DFT results

[HSE06] monoclinic zirconium dioxide, Cl at the O position next to Hf at the Zr position, charge 0, spin 1/2, on the O site with 3 Zr at a mean 2.09 Å, about C1 symmetry, nucleus: Zr with 7 O at 2.06 to 2.29 Å, 3.12 Å from the atom with the most spin (remark: hardly checked against measurements for such a metal; much of the isotropic part may be the PAW potential's error; the isotropic part is numerically unsure by about 3 MHz; the orbital term is left out, and may be large; the isotropic part lacks core polarization): ⁹¹Zr Fermi contact term A_iso = 29.6 MHz
[DD-PBE0 on HSE06 geometries] ordered Hf₀.₅Zr₀.₅O₂ (Pc), Sc at the Hf position next to Sc at the Hf position, polar orthorhombic phase, Hf and Zr in alternate (001) planes, charge -1, spin 1/2, about C1 symmetry, nucleus: Zr with 7 O at 2.04 to 2.25 Å, 2.25 Å from the atom with the most spin (remark: this charge is never the stable one; the isotropic part is numerically unsure by about 3 MHz; the isotropic part lacks core polarization): ⁹¹Zr Fermi contact term A_iso = 8.40 MHz